Calculated properties

Q: What does DFT (r2SCAN) give for alpha-potassium hydrogen fluoride(100) surface (t_film = 5.6 Å)?
A: The z_max − z_min of the slab's atomic positions is 4.277 Å and the minimum interatomic distance is 1.056 Å.

Task: estimate the DFT-PBE result for the (11-20) surface of PbSnO2 (space group R3m) (3.8 Å film).
Answer: ⟨d_NN⟩ 2.165 Å, z_max − z_min of the slab's atomic positions 2.188 Å and minimum interatomic distance 2.138 Å

Q: What does WC give for the (111) surface plane of Ge (germanium) (d_slab = 9.8 Å, hydrogen termination)?
A: The conduction band minimum below the vacuum level is 4.00 eV.

Task: estimate the r2SCAN+rVV10 result for the (110) surface plane of AlSb (aluminum antimonide) (t_film = 17.4 Å) (remark: doubtful: it includes the strain energy of another functional's geometry).
Answer: γ_surf 0.76 J/m²

Q: What does PET-OMAD-S (machine-learned potential) give for Al3GaSb4 (space group P-43m)?
A: The formation energy is -0.12 eV/atom.

Task: estimate the Stillinger-Weber (force field) result for monoclinic Cd2HgS2Se (space group Cm).
Answer: Voigt–Reuss–Hill shear modulus 31.97 GPa, E_VRH 81.42 GPa, Hill-averaged Poisson ratio 0.274, longitudinal sound velocity v_l (polycrystalline) 4.106 km/s, v_t (polycrystal) 2.292 km/s and θ_D from the mean sound velocity 256.9 K

Task: estimate the optB86b-vdW result for a neutral H_i center in cubic CrSi (chromium monosilicide) (space group P213) (cell size N_atoms = 32).
Answer: N(E) within ~0.4 eV of E_F 0.974 states/eV per atom, spin polarization ratio near the Fermi energy 0.17 %, total spin moment per cell 0.118 Bohr magnetons and largest local spin magnetic moment μ_spin 0.011 Bohr magnetons

Task: estimate the DFT (r2SCAN) result for the (001) surface of alpha-MgH2 (space group P42/mnm) (18.0 Å film).
Answer: z_max − z_min of the slab's atomic positions 16.69 Å and minimum interatomic distance 1.825 Å

Task: estimate the LDA+SOC result for I substituting for Te (site 1 of 4) in WTe2 (space group Pmn21) (12.5% I).
Answer: N(E) within ~0.4 eV of E_F 0.325 states/eV per atom

Q: What does SevenNet-l3i5 (machine-learned potential) give for a Si_Sb center in a sheet of GeBiSbTe4 (sublattice concentration 1/4)?
A: The ΔE_sub is 0.69 eV.

Task: estimate the rSCAN result for TaMo3S8 (space group Pmm2).
Answer: N(E) within ~0.4 eV of E_F 0.216 states/eV per atom

Q: What does DFT-PBEsol give for a S_Br center (site 1 of 2) in orthorhombic ordered LiBr0.5Cl0.5 (space group Imma) (sublattice concentration 1/8)?
A: The total spin moment per cell is 1 Bohr magnetons and the largest local spin magnetic moment μ_spin is 0.384 Bohr magnetons.